Calculated properties

lanthanum silver oxide LaAgO2 in R-3m, no. 166 by r2SCANh → calculated direct band gap 3.82 eV, density 7.38 g/cm³
indium aluminum antimonide InAl2Sb3 in P-4m2, no. 115 by HSE06 → calculated band-gap energy 1.47 eV
potassium lithium lutetium oxide KLiLu2O4 in P-3m1, no. 164, (0001) surface by r²SCAN (remark: may be polar) → surface energy per unit area 2.13 J m⁻²
Te8S in C2, temperature: 300, bands: hse06, doping: 19 by r2SCAN's bands fitted to HSE06's (with spin-orbit coupling) → band gap (+) or band overlap (−) of the band structure used, in HSE06 with SOC 0.63 eV
silver indium tin selenide AgInSnSe4 in I-4, no. 82, (101) surface by r2SCAN+rVV10 → surface energy per unit area 0.51 J m⁻²
CaGe3Te4 in R3m, no. 160 by r2SCAN+rVV10 → net spin moment 0.00 μ_B/atom
lithium vanadium oxide LiVO2 in R-3m, no. 166, temperature: 300 by Boltzmann equation in PET-OMat, on a structure that the potential relaxed and DFT didn't → average lattice thermal conductivity at 300 K from the Boltzmann transport equation with a machine-learned potential 5.61 W/(m·K), κ_L along the highest-κ_L direction (BTE, MLIP, 300 K) 6.81 W/(m·K), lowest directional lattice thermal conductivity at 300 K from the Boltzmann transport equation with a machine-learning interatomic potential 3.19 W/(m·K), ratio of κ_L along the most conductive direction to that along the least conductive at 300 K (Boltzmann transport, ML interatomic potential) 2.14, mean phonon thermal conductivity κ_ph at 300 K for isotopically pure material (Boltzmann transport, machine-learned force field) 5.63 W/(m·K), average phonon linewidth-to-frequency ratio at 300 K from the Boltzmann transport equation with a machine-learned interatomic potential 6.21 %
GaCr(BO3)2 in R-3, no. 148 by r2SCAN+U → bulk elastic modulus 215 GPa
pyrite-type SnN2, (210) surface by r²SCAN → surface energy per unit area 1.80 J m⁻²
Be3TeSe2 in I-4m2, no. 119, temperature: 300, grain: 20 by Boltzmann equation in PET-MAD, on a structure that the potential relaxed and DFT didn't → average lattice thermal conductivity at 300 K from the Boltzmann transport equation with a machine-learned potential 47.69 W/(m·K), κ_L along the highest-κ_L direction (BTE, MLIP, 300 K) 55.21 W/(m·K), lowest directional lattice thermal conductivity at 300 K from the Boltzmann transport equation with a machine-learning interatomic potential 32.65 W/(m·K), ratio of κ_L along the most conductive direction to that along the least conductive at 300 K (Boltzmann transport, ML interatomic potential) 1.69, mean phonon thermal conductivity κ_ph at 300 K for isotopically pure material (Boltzmann transport, machine-learned force field) 73.93 W/(m·K), average phonon linewidth-to-frequency ratio at 300 K from the Boltzmann transport equation with a machine-learned interatomic potential 0.31 %
calcium titanium nitride Ca4Ti5N9 in C2/m, no. 12, (310) surface by r²SCAN → work function Φ 2.18 eV
sodium gallium antimonide NaGaSb4 in F222, no. 22 by DD-RSH-CAM with spin-orbit coupling → calculated E_g^dir − E_g (DD-RSH-CAM) 0.05 eV
SnGe3O8 in Cmmm by r²SCAN → shear modulus 131 GPa, modulus of elasticity in tension 331 GPa
Cu2SiTe3 in Cc, no. 9, temperature: 900, bands: hse06, carriers: electrons, doping: 19 by strained cells' levels (r2SCAN, without spin-orbit coupling) → electron deformation potential 4.5 eV
half-Heusler LiCdAs in F-43m, no. 216 by r²SCAN → average volume per atom 20.6 Å3/atom
TaSi2P4 in R3m, no. 160 by r2SCAN+D4 → density 4.45 g/cm³, DOS at the Fermi level 0.304 per eV per atom